{"compound": "trigonal Sc3AgAl3Ge2 (scandium silver aluminum germanide)", "space_group": "P31m", "system": "neutral Al_Sc defect, 27-atom cell, from the pure elements", "method": "LDA", "remark": "doubtful: it includes the strain energy of another functional's geometry", "formation energy [eV]": 2.2}
{"compound": "Rb2OsF2Cl4", "space_group": "C2/m", "system": "neutral F vacancy, 36-atom cell, from the pure elements", "method": "HSE06", "remark": "doubtful: it includes the strain energy of another functional's geometry", "formation energy [eV]": 4.5}
{"compound": "CdZn4S5", "space_group": "Cm", "system": "neutral Cd-on-Zn antisite (site 1 of 4), 30-atom cell, from the pure elements", "method": "PET-OMAD-S (machine-learned potential)", "formation energy [eV]": 0.5}
{"compound": "tetragonal BaPt2As2 (barium platinum arsenide)", "space_group": "I4/mmm", "system": "neutral V_Ba defect, 30-atom cell, from the pure elements", "method": "HSE06", "remark": "doubtful: it includes the strain energy of another functional's geometry", "formation energy [eV]": 4.4}
{"compound": "double perovskite Ba2LuSbO6", "system": "neutral Sb-on-Lu antisite, 40-atom cell, from the pure elements", "method": "WC", "formation energy [eV]": 7.1}
{"compound": "tetragonal V-Cu-Ga compound VCuGa2", "space_group": "P4/mmm", "system": "neutral Ga_V defect, 32-atom cell, from the pure elements", "method": "PET-OMat-S (machine-learned potential)", "formation energy [eV]": 1.9}
{"compound": "trigonal Ba3Fe2PbO9 (barium iron lead oxide)", "space_group": "P-3m1", "system": "neutral Pb_Fe defect, 30-atom cell, from the pure elements", "method": "OFR2", "remark": "doubtful: it includes the strain energy of another functional's geometry", "formation energy [eV]": 1.6}
{"compound": "tetragonal LaPdGaN (lanthanum palladium gallium nitride)", "space_group": "P4/nmm", "system": "neutral V_Ga defect, 32-atom cell, from the pure elements", "method": "r2SCAN", "formation energy [eV]": 2.0}
{"compound": "rhombohedral SnGeSeTe", "space_group": "R3m", "system": "neutral Te_Se defect, 28-atom cell, from the pure elements", "method": "MACE-MPA-0 (machine-learned potential)", "formation energy [eV]": 0.3}
{"compound": "rhombohedral Sc-Ag-Cu-Al compound Sc4AgCu2Al", "space_group": "R-3m", "system": "neutral Cu_Ag defect, 32-atom cell, from the pure elements", "method": "PBEsol", "formation energy [eV]": 0.0}
{"compound": "rhombohedral ScAgTe2 (scandium silver telluride)", "space_group": "R3m", "system": "neutral V_Ag defect, 28-atom cell, from the pure elements", "method": "r²SCAN+rVV10", "formation energy [eV]": 0.3}
{"compound": "tetragonal ZrPd5As (zirconium palladium arsenide)", "space_group": "P4/mmm", "system": "neutral Zr_i defect, 28-atom cell, from the pure elements", "method": "PBEsol", "formation energy [eV]": 1.7}